Calculated properties

Crystal, Symmetry, Case, observed, Theory, Remark, Result
TlBaSiH, "P3m1, #156", -, -, GLLB-SC, -, calculated band gap 0.2 eV
Zn₄SSe₂Te, "P3m1, #156", "(11-20) slab, 8.0 Å thick film", -, DFT (LDA), -, ionization potential 5.8 eV
VTi₃CN, "Imm2, #44", -, -, PET-OMAD-S (machine-learned potential), -, bulk modulus 170 GPa
Al₂InPAs₂, "Imm2, #44", "(100) slab, 8.2 Å thick film", -, rSCAN, -, calculated smallest direct gap 1.929 eV
wurtzite CdTe, P63mc, "(10-10) surface, 8.1 Å film", CdTe (F-43m): ionisation energy = 5.72 eV, HSE06@PBE, -, ionization potential 5.8 eV
Zr₂Si₂SO₇, "Cm, #8", -, -, DFT (r2SCAN), -, lattice parameter a 9.303 angstrom; lattice parameter b 6.608 angstrom; c 6.097 angstrom; calculated density 4.285 g cm⁻³; mean NN distance 1.747 angstrom; Zr–neighbour distance averaged over the 7 closest atoms 2.238 angstrom
t-ZrO₂, -, "(100) slab, 9.0 Å thick film", ZrO2 (phase not stated): electron affinity = 2.5 eV, r2SCAN+rVV10, -, conduction band minimum below the vacuum level 1.9 eV
Ge₂NPO, "Cc, #9", -, -, MACE-MPA-0 (machine-learned potential), -, bulk modulus 50 GPa
MoWS₃Se, -, "scandium at the molybdenum position in a sheet, Sc doping level: 25%", -, DFT-PBEsol, doubtful, WF 5.7 eV
SnGe₄STe₄, "R3m, #160", -, -, PET-MAD-S 1.6 (machine-learned potential), -, VRH shear modulus G 21.35 GPa; Hill-averaged Young's modulus 51.68 GPa; single-crystal elastic constant C11 78.93 GPa; single-crystal elastic constant C12 17.64 GPa; single-crystal elastic constant C13 20.76 GPa; single-crystal elastic constant C33 26.93 GPa
ordered W₀.₅Mo₀.₅Si₂, "C2/m, #12", "(100) slab, 11.7 Å thick film", -, DFT-PBE, -, WF 4.4 eV
Ge₂Sb₂Te₅, "Cm, #8", "(010) slab, 9.2 Å thick film", -, DFT-PBEsol, doubtful: it includes the strain energy of another functional's geometry, surface energy per unit area 0.3 J m⁻²